F-43m GaP(110) on P4/nmm WO3(001), fit 2; r²SCAN+rVV10 with HSE06 band edges; valence offset (film less substrate) 1.31 eV; conduction offset (film less substrate) 1.86 eV